Calculated properties

NaV3C2O2 in P63/mmc / r²SCAN / volume 9.6 Å³/atom
NaMo3Se3 in P6_3/m / r²SCAN / volume 21.4 Å³/atom
BeSe2O5 in C2 / r²SCAN+rVV10 / volume 13.7 Å³/atom
SrBeGeO4 in Cc / r²SCAN / volume 12.7 Å³/atom
KIn3S4 in I422 / r²SCAN / volume 25.5 Å³/atom
NdC4SeF in P1 / r²SCAN+rVV10 / volume 14.5 Å³/atom
thallium niobate (TlNbO3) in Fd-3m / r²SCAN / volume 15.2 Å³/atom
RbLiCl2 in Cmcm / GGA-PBE / volume 27.9 Å³/atom
Cs4RaU3O12 in Fmm2 / r²SCAN+rVV10 / volume 20.6 Å³/atom
AgSeS2 in P2/c / GGA-PBE / volume 27.4 Å³/atom
Cs2Pt2B in I4/mmm / r²SCAN / volume 38.2 Å³/atom
Ho3O3Br2Cl in P4/nmm / GGA-PBE / volume 21.2 Å³/atom